Calculated properties

With rev-vdW-DF2, we obtain for an ordered monolayer of the sulfonic acid C4H10O3S (R-SO3H → RSO3* + H*, R = butyl, H* on a surface anion) on unpassivated (10-10) face of wurtzite ZnO (2.98 molecules/nm², 1 per cell) (remark: this kind of calculation missed its lab check) a monolayer thickness (from the uncoated surface's top atom to the molecules', not counting H) of 5.4 Å.